Calculated properties

Within OFR2, Fe2Si (diiron silicide) (space group P-3m1) is found to have a magnetic moment of 0.67 μB per atom. Within r2SCAN, CmPd3 (space group Pm-3m) (+3% uniaxial strain along [110], other dimensions held) is found to have a magnetic moment of 0.00 μB per atom. Within TASK, V2Sn3S2Se8 (space group P3m1) (on the lattice of Ta2Sn3S2Se8) is found to have a magnetic moment of 0.14 μB per atom. CoCuAs (space group P4/nmm) was studied in r2SCAN+SOC, where its magnetic moment equals 0.21 μB per atom. Within r2SCAN, PbMn2F6 (space group P-31m) is found to have a magnetic moment of 1.11 μB per atom. Tl2LiMnH6 (space group P-3m1) (at 2 GPa) was studied in r2SCAN+SOC, where its magnetic moment equals 0.20 μB per atom. Within LDA, NbW2Co4 (space group I4mm) (on the lattice of NbW2Mo4) is found to have a magnetic moment of 0.91 μB per atom. Within r2SCAN+D3(BJ), TiVSn2S8 (space group P2/m) is found to have a magnetic moment of 0.08 μB per atom. HfCrRuAl (space group F-43m) (+2.4% biaxial strain in the (111) plane) was studied in rSCAN, where its magnetic moment equals 0.75 μB per atom. Within PBEsol+SOC, Fe6InSb (space group P4/mmm) is found to have a magnetic moment of 1.82 μB per atom. Within mBEEF, AcCuTeO6 (space group P312) is found to have a magnetic moment of 0.22 μB per atom. Within PBEsol+SOC, Ag8Fe (space group I4/mmm) (remark: not the ground state) is found to have a magnetic moment of 0.33 μB per atom.